DFT results

compound; space group; theory; theoretical band gap [eV]
Co(BrO4)2·6H2O; P-3m1; HSE06; 3.47